Simulation summary

Crystal, Symmetry, Case, Theory, Result
ZrWMo2S8, P3m1, "bismuth substitutional on zirconium, 1 out of 4", DFT (LDA), electronic DOS in a window of about ±0.4 eV centered on the Fermi energy 0.157 states/eV per atom
MgPb4Se5(0 1 0) surface, C2/m, 8.4 Å thick film, optPBE-vdW, electron affinity 3.64 eV